Computed values

Ti0.75V0.25O2 (C2/m), random solid solution by r2SCAN+U -> mixing enthalpy 5.4 meV per atom, solid-solution interaction parameter W 0.087 eV per shared site, net spin magnetization 0.08 μ_B/atom, calculated density 3.77 g/cm^3, excess volume relative to Vegard's law 0.2 %
Sn0.067Zn0.933O (P63mc), random solid solution by r2SCAN (remark: The cell didn't keep the structure that is given, since its atoms moved up to 1.1 Å from their sites, so its values are those of a distorted form; The semilocal gap was 0.29 eV narrower at other k-points than at the end members' valleys, so the gap is too wide by about that) -> mixing enthalpy 9.3 meV per atom, solid-solution interaction parameter W 0.299 eV per shared site, calculated density 5.82 g/cm^3, excess volume relative to Vegard's law -1.3 %
Hf0.25Y0.75IrGe (Pnma), random alloy by r2SCAN -> mixing enthalpy 13.8 meV per atom, solid-solution interaction parameter W 0.220 eV per shared site, calculated density 11.51 g/cm^3, excess volume relative to Vegard's law 0.0 %
V0.5Nb1.5CAs (P63/mmc), random solid solution by r2SCAN -> mixing enthalpy 27.1 meV per atom, solid-solution interaction parameter W 0.289 eV per shared site, calculated density 7.58 g/cm^3, excess volume relative to Vegard's law 0.7 %
V0.375Pb0.625O (P4/nmm), random solid solution by r2SCAN+rVV10 (remark: The cell didn't keep the structure that is given, since its atoms moved up to 1.7 Å from their sites, so its values are those of a distorted form) -> mixing enthalpy 21.5 meV per atom, solid-solution interaction parameter W 0.184 eV per shared site, calculated density 7.87 g/cm^3, excess volume relative to Vegard's law 2.7 %
Zn2MoO4(Se0.5Te0.5O3) (P21), random solid solution by r2SCAN -> mixing enthalpy -0.7 meV per atom, solid-solution interaction parameter W -0.030 eV per shared site, calculated density 4.75 g/cm^3, excess volume relative to Vegard's law -0.1 %
Zr0.5Hf0.5S3 (P21/m), random solid solution by r2SCAN+rVV10 -> mixing enthalpy 0.1 meV per atom, solid-solution interaction parameter W 0.002 eV per shared site, calculated density 4.63 g/cm^3, excess volume relative to Vegard's law 0.1 %
Rh0.25Sn0.75S (Pnma), random solid solution by r2SCAN+rVV10 (remark: The cell didn't keep the structure that is given, since its atoms moved up to 2.5 Å from their sites, so its values are those of a distorted form) -> mixing enthalpy 59.5 meV per atom, solid-solution interaction parameter W 0.635 eV per shared site, calculated density 5.58 g/cm^3, excess volume relative to Vegard's law -1.6 %
BaTi0.381Sn0.619O3 (Pm-3m), random alloy by r2SCAN -> mixing enthalpy -1.7 meV per atom, solid-solution interaction parameter W -0.035 eV per shared site, calculated density 6.75 g/cm^3, excess volume relative to Vegard's law 0.4 %
Gd2Si0.5Ge0.5O5 (P21/c), random alloy by r2SCAN -> mixing enthalpy 4.3 meV per atom, solid-solution interaction parameter W 0.138 eV per shared site, net spin magnetization 0.00 μ_B/atom, calculated density 6.93 g/cm^3, excess volume relative to Vegard's law 0.1 %
ZnSi0.5Sn0.5As2 (I-42d), random solid solution by r2SCAN+rVV10 -> mixing enthalpy 11.8 meV per atom, solid-solution interaction parameter W 0.189 eV per shared site, calculated density 5.20 g/cm^3, excess volume relative to Vegard's law 0.0 %
Bi2Sb2Te3 (R-3m), random solid solution by r2SCAN+rVV10 -> mixing enthalpy 5.1 meV per atom, solid-solution interaction parameter W 0.035 eV per shared site, calculated density 7.38 g/cm^3, excess volume relative to Vegard's law 0.5 %
Ti3Al0.75In0.25C (Pm-3m), random alloy by r2SCAN -> mixing enthalpy -1.7 meV per atom, solid-solution interaction parameter W -0.046 eV per shared site, calculated density 4.64 g/cm^3, excess volume relative to Vegard's law 0.0 %
Gd0.75Lu1.25O3 (Ia-3), random solid solution by r2SCAN -> mixing enthalpy 9.0 meV per atom, solid-solution interaction parameter W 0.096 eV per shared site, calculated density 8.77 g/cm^3, excess volume relative to Vegard's law 0.0 %
Al0.5Ga1.5Se3 (Cc), random solid solution by r2SCAN -> mixing enthalpy 1.3 meV per atom, solid-solution interaction parameter W 0.017 eV per shared site, calculated density 4.68 g/cm^3, excess volume relative to Vegard's law -0.2 %
SrZr0.25Hf0.75O3 (I4/mcm), random solid solution by r2SCAN (remark: The cell didn't keep the structure that is given, since the atoms of one kind of site moved 0.34 Å together, so its values are those of a distorted form) -> mixing enthalpy -3.7 meV per atom, solid-solution interaction parameter W -0.098 eV per shared site, calculated density 7.06 g/cm^3, excess volume relative to Vegard's law 0.0 %
Mn0.75Sc0.25S (Fm-3m), random solid solution by r2SCAN -> mixing enthalpy 24.5 meV per atom, solid-solution interaction parameter W 0.262 eV per shared site, calculated density 4.03 g/cm^3, excess volume relative to Vegard's law 0.2 %
GdFe0.5V0.5O3 (Pnma), random solid solution by r2SCAN+U -> mixing enthalpy 3.6 meV per atom, solid-solution interaction parameter W 0.072 eV per shared site, net spin magnetization 0.00 μ_B/atom, calculated density 7.45 g/cm^3, excess volume relative to Vegard's law 0.0 %
SrY0.25In1.75O4 (Pnma), random solid solution by r2SCAN -> mixing enthalpy 7.4 meV per atom, solid-solution interaction parameter W 0.238 eV per shared site, calculated density 6.60 g/cm^3, excess volume relative to Vegard's law 0.1 %
HgSe0.881Te0.119 (P3221), random alloy by r2SCAN+rVV10 -> mixing enthalpy 4.3 meV per atom, solid-solution interaction parameter W 0.082 eV per shared site, calculated density 8.86 g/cm^3, excess volume relative to Vegard's law 0.3 %
GaAs0.511Sb0.489 (F-43m), random solid solution by r2SCAN+rVV10 -> mixing enthalpy 25.4 meV per atom, solid-solution interaction parameter W 0.203 eV per shared site, calculated density 5.50 g/cm^3, excess volume relative to Vegard's law 0.0 %
CdS0.743Se0.257 (F-43m), random solid solution by r2SCAN+rVV10 -> mixing enthalpy 2.9 meV per atom, solid-solution interaction parameter W 0.030 eV per shared site, calculated density 5.03 g/cm^3, excess volume relative to Vegard's law -0.1 %
Sn0.5Ge0.5S (Pnma), random solid solution by r2SCAN+rVV10 -> mixing enthalpy 6.7 meV per atom, solid-solution interaction parameter W 0.054 eV per shared site, calculated density 4.63 g/cm^3, excess volume relative to Vegard's law 0.6 %
Bi0.2Lu1.8Sn2O7 (Fd-3m), random solid solution by r2SCAN -> mixing enthalpy 0.2 meV per atom, solid-solution interaction parameter W 0.011 eV per shared site, calculated density 8.50 g/cm^3, excess volume relative to Vegard's law 0.0 %